DFT results

N$_4$TiZr$_3$ [Pm-3m, cubic]
functional: DFT-r2SCAN
volume per atom: 11.5 Å³/atom

SeTeZn$_2$ [P3m1, trigonal]
functional: DFT-PBEsol
E$_f$: -0.50 eV atom⁻¹

CCr$_2$NTi$_4$ [P-3m1, trigonal]
functional: PET-OMat-S (machine-learned potential)
min. optical phonon freq. at Γ (imag. as negative): 45.02 1/cm

Ge$_2$SbTe$_5$Y [P3m1, trigonal], +1.5% biaxial strain in the (0001) plane, other dimensions held
functional: HSE06@PBE
calculated lowest direct bandgap: 0.855 eV